Task: estimate the r2SCAN + one-dimensional multiphonon theory with HSE06 coupling result for N on Si's site next to Pt on Si's site in diamond cubic Si in Fd-3m (net spin 0 μB at charge +1 and 1 μB at charge 0) (remark: one charge is never the lowest (negative U); from an extrapolated curve; other routes probably dominate; such values missed their lab check badly, and real capture can be far faster).
Answer: direct multiphonon capture cross-section at 300 K (hole capture at charge 0) 8.6e-17 cm²

Task: estimate the r2SCAN + one-dimensional multiphonon theory with HSE06 coupling result for the Li-B pair (Li_Ga–B_Ga) in wurtzite GaN (net spin moment: 1 μB for charge -1, 0 μB for charge -2) (remark: from an extrapolated curve; other routes probably dominate; near or past the s-wave limit, so it only shows fast capture; such values missed their lab check badly, and real capture can be far faster).
Answer: direct multiphonon capture cross-section at 300 K (hole capture at charge -2) 6.5e-14 cm²

Q: What does DD-r2SCAN + one-dimensional multiphonon theory with HSE06 coupling give for a vanadium substitutional on Ti in rutile O2Ti (net spin moment: 1 μB for charge 0, 2 μB for charge -1) (remark: depends on the cell's size; the host also self-traps holes; other routes probably dominate; depends on where the coupling is taken; such values missed their lab check badly, and real capture can be far faster)?
A: The direct multiphonon capture cross-section at 300 K (hole capture at charge -1) is 2.1e-20 cm².

Q: What does HISS + one-dimensional multiphonon theory with HSE06 coupling give for the H-C pair (H_i–C_Si) in alpha-quartz O2Si in P3_221, #154 (overall spin moment 1 μB when the defect charge is 0, 0 μB when it is -1, metastable arrangement when it is -1) (remark: it has rearranged away from the named sites; one charge is never the lowest (negative U); such values missed their lab check badly, and real capture can be far faster)?
A: The direct multiphonon capture cross-section at 300 K (electron capture at charge 0) is 5.8e-14 cm².

Q: What does DD-r2SCAN + one-dimensional multiphonon theory with HSE06 coupling give for S on C's site next to a vacancy of Si in 4H-SiC in P63mc (on the hexagonal site of C and the quasi-cubic site of Si, net spin 2 μB at charge 0 and 1 μB at charge -1) (remark: the spin is unsure; from an extrapolated curve; other routes probably dominate; such values missed their lab check badly, and real capture can be far faster)?
A: The direct multiphonon capture cross-section at 300 K (hole capture at charge -1) is 1.8e-23 cm².

Task: estimate the DD-r2SCAN + one-dimensional multiphonon theory with HSE06 coupling result for an oxygen divacancy (Va_O–Va_O) in monoclinic HfO2 in P2_1/c, #14 (O sites: CN = 4 to Hf, d_avg = 2.20 Å, and CN = 3 to Hf, d_avg = 2.08 Å, M = 1 μB (q = +1), 0 μB (q = 0)) (remark: other routes probably dominate; depends on where the coupling is taken; such values missed their lab check badly, and real capture can be far faster).
Answer: direct multiphonon capture cross-section at 300 K (electron capture at charge +1) 6.1e-19 cm²

Task: estimate the DD-r2SCAN + one-dimensional multiphonon theory with HSE06 coupling result for Sc on Hf's site next to a vacancy of O in HfZrO4 in Pc (on the O site with 2 Hf + 1 Zr neighbours at a mean 2.11 Å, net spin 1 μB at charge 0 and 0 μB at charge -1, in a metastable form at charge -1) (remark: depends on where the coupling is taken; such values missed their lab check badly, and real capture can be far faster).
Answer: direct multiphonon capture cross-section at 300 K (electron capture at charge 0) 1.5e-15 cm²

Q: What does HISS + one-dimensional multiphonon theory with HSE06 coupling give for the H-Se pair (H_i–Se_As) in zinc-blende AsGa (overall spin moment 0 μB when the defect charge is +2, 1 μB when it is +1, metastable arrangement when it is +1) (remark: one charge is never the lowest (negative U); the pair isn't bound at some charges; from an extrapolated curve; such values missed their lab check badly, and real capture can be far faster)?
A: The direct multiphonon capture cross-section at 300 K (electron capture at charge +2) is 5.3e-14 cm².

Q: What does HISS + one-dimensional multiphonon theory with HSE06 coupling give for Al on N's site in wurtzite AlN in P63mc (net spin 1 μB at charge -1 and 0 μB at charge -2) (remark: other routes probably dominate; depends on where the coupling is taken; such values missed their lab check badly, and real capture can be far faster)?
A: The direct multiphonon capture cross-section at 300 K (electron capture at charge -1) is 7.5e-22 cm².

Task: estimate the HSE06 + one-dimensional multiphonon theory result for the F-F pair (F_i–F_O) in GaInO4Zn in P2/m, #10 (ordered-cation cell, O site, neighbours 2 Ga + 2 Zn, d_avg = 1.99 Å, M = 2 μB (q = +2), M = 1 μB (q = +1), metastable at q = +1) (remark: from an extrapolated curve; other routes probably dominate; such values missed their lab check badly, and real capture can be far faster).
Answer: direct multiphonon capture cross-section at 300 K (electron capture at charge +2) 4.9e-22 cm², direct multiphonon capture cross-section at 150 K (electron capture at charge +2) 1.4e-23 cm², direct multiphonon capture cross-section at 450 K (electron capture at charge +2) 9.1e-21 cm², direct multiphonon capture coefficient at 300 K (electron capture at charge +2) 1.1e-14 cm³/s and activation energy of the capture cross-section near 300 K (electron capture at charge +2) 0.18 eV

Q: What does DD-r2SCAN + one-dimensional multiphonon theory with HSE06 coupling give for an Au substitutional on Zr in monoclinic O2Zr (overall spin moment 1 μB when the defect charge is -2, 0 μB when it is -3, metastable arrangement when it is -3) (remark: depends on where the coupling is taken; such values missed their lab check badly, and real capture can be far faster)?
A: The direct multiphonon capture cross-section at 300 K (electron capture at charge -2) is 1.2e-18 cm².

Q: What does DD-r2SCAN + one-dimensional multiphonon theory with HSE06 coupling give for the vacancy-In pair (Va_Zn–In_Zn) in wurtzite OZn (net spin moment: 1 μB for charge 0, 0 μB for charge -1) (remark: the carrier changes its orbital on the way; from an extrapolated curve; near or past the s-wave limit, so it only shows fast capture; depends on where the coupling is taken; such values missed their lab check badly, and real capture can be far faster)?
A: The direct multiphonon capture cross-section at 300 K (hole capture at charge -1) is 5.5e-14 cm².

Q: What does HISS + one-dimensional multiphonon theory with HSE06 coupling give for the vacancy-F pair (Va_O–F_O) in sapphire (Al2O3) (overall spin moment 0 μB when the defect charge is +3, 1 μB when it is +2, metastable arrangement when it is +2) (remark: the pair isn't bound at some charges; from an extrapolated curve; other routes probably dominate; such values missed their lab check badly, and real capture can be far faster)?
A: The direct multiphonon capture cross-section at 300 K (electron capture at charge +3) is 2e-24 cm².

Task: estimate the HISS + one-dimensional multiphonon theory with HSE06 coupling result for vanadium (V, which isn't a vacancy) on Ti's site in tetragonal SrTiO3 in I4/mcm (net spin 0 μB at charge +1 and 1 μB at charge 0) (remark: the carrier changes its orbital on the way; depends on the cell's size; may include a distortion of the host itself; such values missed their lab check badly, and real capture can be far faster).
Answer: direct multiphonon capture cross-section at 300 K (hole capture at charge 0) 1.6e-17 cm²

Task: estimate the r2SCAN + one-dimensional multiphonon theory with HSE06 coupling result for a Cr substitutional on La in hexagonal La2O3 (net spin moment: 1 μB for charge +2, 2 μB for charge +1) (remark: the host also self-traps holes; such values missed their lab check badly, and real capture can be far faster).
Answer: direct multiphonon capture cross-section at 300 K (hole capture at charge +1) 3.4e-17 cm²

Q: What does r2SCAN + one-dimensional multiphonon theory with HSE06 coupling give for the H-vacancy pair (H_i–Va_N) in beta-N4Si3 (N sublattice position coordinated by 3 Si atoms, mean separation 1.74 Å, total spin magnetization 1 μB (charge state -1), 0 μB (charge state -2), metastable state of the -2 defect) (remark: one charge is never the lowest (negative U); such values missed their lab check badly, and real capture can be far faster)?
A: The direct multiphonon capture cross-section at 300 K (electron capture at charge -1) is 2.3e-19 cm².

Task: estimate the DD-r2SCAN + one-dimensional multiphonon theory with HSE06 coupling result for the vacancy-S pair (Va_Ga–S_O) in beta-Ga2O3 in C2/m, #12 (CN(Ga site) = 4 O at 1.84 Å on average, CN(O site) = 3 Ga at 1.87 Å on average, total moment 1 μ_B in the 0 charge state and 0 μ_B in the -1 charge state) (remark: the same atoms are lower as another defect; such values missed their lab check badly, and real capture can be far faster).
Answer: direct multiphonon capture cross-section at 300 K (electron capture at charge 0) 7.4e-17 cm²

Task: estimate the HSE06 + one-dimensional multiphonon theory result for a Mn substitutional on B in BN in F-43m, #216 (net spin moment: 2 μB for charge +2, 1 μB for charge +1) (remark: other routes probably dominate; such values missed their lab check badly, and real capture can be far faster).
Answer: direct multiphonon capture cross-section at 300 K (hole capture at charge +1) 3.8e-22 cm², direct multiphonon capture cross-section at 150 K (hole capture at charge +1) 4.6e-23 cm², direct multiphonon capture cross-section at 450 K (hole capture at charge +1) 9.9e-22 cm², direct multiphonon capture coefficient at 300 K (hole capture at charge +1) 4.4e-15 cm³/s and activation energy of the capture cross-section near 300 K (hole capture at charge +1) 0.07 eV

Task: estimate the r2SCAN + one-dimensional multiphonon theory with HSE06 coupling result for a Rh substitutional on Ge in rutile GeO2 in P4_2/mnm, #136 (net spin moment: 1 μB for charge 0, 0 μB for charge -1) (remark: other routes probably dominate; such values missed their lab check badly, and real capture can be far faster).
Answer: direct multiphonon capture cross-section at 300 K (electron capture at charge 0) 2.4e-24 cm² and direct multiphonon capture cross-section at 300 K (hole capture at charge -1) 2.1e-15 cm²